formula  space group  case  theory  DOS(E_F) [states/eV per atom]
1T-TiSSe  P3m1  sheet, 3 layers  GGA-PBEsol  0.232
B31 NiSi(100) slab  -  5.1 Å thick  r2SCAN meta-GGA  0.770